r²SCAN+rVV10 predicts that wurtzite Ga0.75Sc0.25N alloyed with Al at 33.3% of the cation sites (zero external stress, random alloy modelled by one Ga20Al16Sc12N48 SQS) has a lattice constant a of 3.246 Å and a c lattice parameter of 5.109 Å.